DFT results

## WSi₂ in #139, diffusion of interstitial S, (001) in-plane diffusion, highest-lying saddle configuration, sulfur neighboured by 2 Si and 3 W
r²SCAN results
shortest S-Si distance: 2.03 Å
shortest S-W distance: 2.13 Å
distance of S from the nearest ideal Si site: 1.47 Å
length of S's hop: 1.27 Å

## RhSi in #62, interstitial S, sulfur in its most stable position, adjacent to 1 Si and 3 Rh, with off-site displacement of host Si
r²SCAN results
shortest S-Si distance: 2.04 Å
shortest S-Rh distance: 2.17 Å
distance of S from the nearest ideal Si site (a vacated one): 1.22 Å